According to r²SCAN, the (11-23) surface of LiCuSi2B12 (R3m) has a γ_surf of 1.9 J m⁻².

At the r2SCAN+rVV10 level, a (001)-oriented surface of Ba2CdTe3 (Pnma, #62) shows a γ_surf of 0.4 J m⁻².

At the PBEsol level, a (001)-oriented surface of ZrAg6Al2 (I4/mmm, #139) shows a γ_surf of 1.1 J m⁻².

At the r2SCAN+rVV10 level, a (112)-oriented surface of HgSc2SnS6 (I41/amd, #141) shows a γ_surf of 0.5 J m⁻².

According to r²SCAN, a (010)-oriented surface of CuPS (Pnma, #62) has a γ_surf of 0.6 J m⁻².

According to r²SCAN, the (22-41) surface of Ni2PtGa3 (P6/mmm) (no spin) has a γ_surf of 1.6 J m⁻².

According to r²SCAN, a (1-10)-oriented surface of AgBi2TaTe2O10 (P-1, #2) has a γ_surf of 0.4 J m⁻².

According to r²SCAN, a (0001)-oriented surface of MgZr2N (R-3m, #166) has a γ_surf of 1.3 J m⁻².

At the r²SCAN level, a (0001)-oriented surface of Bi2Se2S (R-3m, #166) shows a γ_surf of 0.0 J m⁻².

At the r²SCAN level, a (101)-oriented surface of CaLuCuS3 (Pnma, #62) shows a γ_surf of 0.6 J m⁻².

At the r2SCAN+rVV10 level, a (011)-oriented surface of Ba2CuO3 (Immm, #71) shows a γ_surf of 0.7 J m⁻².

At the r²SCAN level, a (100)-oriented surface of Re2Se3S (P-1, #2) shows a γ_surf of 0.0 J m⁻².

According to r²SCAN, a (110)-oriented surface of Hf4MoGe3 (I4/mcm, #140) has a γ_surf of 2.0 J m⁻².

At the r²SCAN level, a (101)-oriented surface of tantalum hemicarbide (Ta2C) (Pbcn, #60) shows a γ_surf of 3.4 J m⁻².

According to r²SCAN, a (116)-oriented surface of LaYPd5Si2 (P4/mmm, #123) has a γ_surf of 1.5 J m⁻².

At the r²SCAN level, a (111)-oriented surface of Ba2Pd3PtTl2In2 (C2, #5) shows a γ_surf of 0.7 J m⁻².

According to r2SCAN+rVV10, the (221) surface of Ba4TiBi4 (P-421c) (remark: perhaps lowered by a distortion) has a γ_surf of 0.5 J m⁻².

At the r²SCAN level, the (101) surface of Rh2HfGa (I4/mmm) shows a γ_surf of 2.3 J m⁻².

At the r²SCAN level, a (210)-oriented surface of B2 rhodium aluminide shows a γ_surf of 2.4 J m⁻².

At the r2SCAN+rVV10 level, a (0001)-oriented surface of In3Te2 (R-3m, #166) shows a γ_surf of 0.4 J m⁻².

At the r²SCAN level, a (10-11)-oriented surface of Eu2Pd6Si (R-3m, #166) shows a γ_surf of 1.2 J m⁻².

According to r2SCAN+rVV10, a (001)-oriented surface of AgAl3Sb2Te2 (P-4m2, #115) (remark: may be polar) has a γ_surf of 0.9 J m⁻².

According to r²SCAN, a (10-10)-oriented surface of Hf3N (P6322, #182) has a γ_surf of 2.3 J m⁻².

At the PBEsol level, a (111)-oriented surface of W4Ir4In3Ga (P-43m, #215) shows a γ_surf of 2.0 J m⁻².